DFT results

* TiV2 (I4/mmm): r2SCAN meta-GGA highest magnetic moment on any atom 1.78 μB, μ0M 0.00 T, magnitude of the spin polarization at the Fermi level 0.00 %, E(lowest non-FM order) − E(FM) -99 meV per magnetic atom
* anti-bixbyite Mg3N2: Boltzmann equation in r2SCAN coherence fraction κC/(κP + κC) at 300 K from r2SCAN BTE calculations 7.22 %, max/min LTC anisotropy at 300 K (DFT-r2SCAN + BTE) 1.00, lowest directional κL at 300 K (r2SCAN, phonon BTE) 14.47 W/m-K, mean relative phonon linewidth at 300 K (BTE, r2SCAN) 1.07 %, orientation-averaged phonon thermal conductivity at 300 K from r²SCAN Boltzmann transport calculations 14.47 W/m-K, mean phonon thermal conductivity κph at 300 K and 20 nm grain size calculated with the r2SCAN functional 4.74 W/m-K